DFT results

Ti6ZnGe (Pm-3, #200)
functional: r2SCAN
density: 5.53 g/cm³
energy above competing phases: 37 meV/atom
cohesive energy: 4.46 eV/atom
states at Fermi level: 0.91 per eV per atom

PbGeBr6 (R-3, #148)
functional: rev-vdW-DF2
density: 4.92 g/cm³
energy above competing phases: 142 meV/atom

Ba2Co2Al2F3 (P4/nmm, #129), non-spin-polarized
functional: r2SCAN
density: 5.14 g/cm³
cohesive energy: 4.71 eV/atom
states at Fermi level: 0.223 per eV per atom

Suzuki-type Li6FeCl8
functional: r2SCAN
density: 2.35 g/cm³
energy above competing phases: 2 meV/atom
cohesive energy: 3.51 eV/atom

CeGa2 (Imma, #74)
functional: PBE
density: 7.13 g/cm³
energy above competing phases: 39 meV/atom
cohesive energy: 3.76 eV/atom
states at Fermi level: 2.29 per eV per atom

Hf2As4O13F2 (C2, #5)
functional: r2SCAN+rVV10
density: 4.56 g/cm³
energy above competing phases: 38 meV/atom
cohesive energy: 5.24 eV/atom

Fe2OCl4 (Amm2, #38)
functional: r2SCAN+U
density: 2.32 g/cm³
energy above competing phases: 114 meV/atom

NaCu4Se4 (P4/mmm, #123)
functional: r2SCAN+rVV10
density: 5.32 g/cm³
energy above competing phases: 58 meV/atom
cohesive energy: 3.49 eV/atom
states at Fermi level: 0.58 per eV per atom

Li2B2O3F2 (R32)
functional: r2SCAN
density: 2.45 g/cm³
cohesive energy: 5.62 eV/atom

La2Au2In (P4/mbm)
functional: r2SCAN
density: 9.77 g/cm³
energy above competing phases: -19 meV/atom
cohesive energy: 4.32 eV/atom
states at Fermi level: 0.68 per eV per atom

GdIr6SnB2 (P4/mmm)
functional: PBE
density: 16.12 g/cm³
energy above competing phases: 148 meV/atom
cohesive energy: 6.63 eV/atom
states at Fermi level: 0.48 per eV per atom

Mn2Se3 (R-3m, #166)
functional: r2SCAN
density: 5.34 g/cm³
energy above competing phases: 37 meV/atom
cohesive energy: 3.55 eV/atom
states at Fermi level: 0.22 per eV per atom

KZrVF6 (F-43m, #216)
functional: r2SCAN+U
density: 3.34 g/cm³

Ba2TiReO6 (R-3m, #166)
functional: r2SCAN+U
density: 7.74 g/cm³

NaFeO2 (P63mc, #186)
functional: r2SCAN+U
density: 4.29 g/cm³
energy above competing phases: 34 meV/atom
lab value: NaFeO2 (phase not stated): density = 4.05 g/cm³

RhSn4 (P4/mmm)
functional: r2SCAN
density: 7.95 g/cm³
energy above competing phases: 85 meV/atom
cohesive energy: 3.86 eV/atom
states at Fermi level: 0.38 per eV per atom

HfV2S4 (P21212, #18)
functional: r2SCAN
density: 5.34 g/cm³
energy above competing phases: 17 meV/atom
cohesive energy: 5.45 eV/atom

LiLaSiO4 (I-4, #82)
functional: r2SCAN
density: 4.56 g/cm³
energy above competing phases: 40 meV/atom
cohesive energy: 6.27 eV/atom

Hf5TaOs3Cu (P4/nmm, #129)
functional: r2SCAN
density: 16.22 g/cm³
energy above competing phases: 108 meV/atom
cohesive energy: 7.20 eV/atom
states at Fermi level: 0.87 per eV per atom

Mn2TaN3 (Cc, #9)
functional: r2SCAN
density: 7.13 g/cm³
cohesive energy: 5.68 eV/atom

CoTiCl5 (C2/m, #12)
functional: r2SCAN+U+rVV10
density: 2.97 g/cm³
energy above competing phases: 9 meV/atom

BaSrMo2O6 (P4/mmm)
functional: r2SCAN
density: 6.56 g/cm³
cohesive energy: 5.85 eV/atom
states at Fermi level: 0.34 per eV per atom

Ti3Tl (Pm-3m, #221), non-spin-polarized
functional: r2SCAN
density: 8.00 g/cm³
cohesive energy: 4.05 eV/atom
states at Fermi level: 0.97 per eV per atom

CaNiMn2O5 (P21/m)
functional: r2SCAN
density: 5.09 g/cm³
energy above competing phases: 50 meV/atom
cohesive energy: 5.19 eV/atom

LuPdP (P-62m, #189)
functional: r2SCAN
density: 10.13 g/cm³
energy above competing phases: 19 meV/atom
cohesive energy: 5.26 eV/atom
states at Fermi level: 0.10 per eV per atom

Li2Zn3O4 (Cmcm, #63)
functional: r2SCAN
density: 4.67 g/cm³
energy above competing phases: 36 meV/atom
cohesive energy: 3.83 eV/atom

Al2V4O13 (C2/m, #12)
functional: PBE
density: 1.83 g/cm³
energy above competing phases: 18 meV/atom
cohesive energy: 6.14 eV/atom

Cs2CuBeF6 (P21/m)
functional: r2SCAN
density: 4.08 g/cm³
energy above competing phases: 63 meV/atom
cohesive energy: 4.24 eV/atom

(C6O2Br4)(Cl2) (P21/c, #14)
functional: r2SCAN+D4
density: 2.88 g/cm³
energy above competing phases: 309 meV/atom

tetragonal antiperovskite Li2(OH)Cl
functional: r2SCAN+D4
density: 1.94 g/cm³
energy above competing phases: 7 meV/atom

ReNF (P21/c, #14)
functional: PBE
density: 10.43 g/cm³
energy above competing phases: 77 meV/atom
cohesive energy: 5.55 eV/atom
states at Fermi level: 0.29 per eV per atom

PdO (Fm-3m, #225)
functional: r2SCAN
density: 8.87 g/cm³
energy above competing phases: 420 meV/atom
cohesive energy: 3.64 eV/atom
lab value: PdO (P42/mmc): density = 8.3 g/cm³, cohesive energy = 741 kJ/mol (heats of formation)